Calculated properties

Crystal  System  Functional  Maximum force opposing ejection of the H atom [eV/Å]  Height gained by the hydrogen atom at the force maximum [Å]  Exit angle relative to the surface normal as the hydrogen breaks free [°]  Kinetic energy of the outgoing hydrogen atom transverse to the surface normal as it comes free [eV]  Slab KE as H clears the surface [eV]  Greatest atomic displacement in the substrate at the instant the recoiling H escapes [Å]
HF-modified Si(100) (0.8 HF nm⁻² added to the bare p(2×2) buckled-dimer surface)  recoil ejection of H from the surface, kick along the outward normal to the H atom, which has 1 H-Si bond to the surface and lies 0.07 Å below the highest atom, 1.18 nm² cell at 0 K, one trajectory after a recoil of 3.666 eV  r²SCAN molecular dynamics  2.91  0.53  26  0.04  0.03  0.07